According to DFT-r2SCAN, the (310) surface of Sm2Ir3Ga9 (Cmcm) has a work function Φ of 3.61 eV. According to DFT-r2SCAN, the (001) surface of TaPt3 (P21/m) has a work function Φ of 5.07 eV.